DFT results

2H-WSe2 (space group P63/mmc), Cl on Se's site next to a vacancy of W, 2H polytype, at the measured lattice, charge 0, C1 but nearly Cs symmetry by RPBE (remark: the ground state's spin is unsure) → mean distance from Cl to 2 W neighbours (for the defect's Cl) 2.460 Å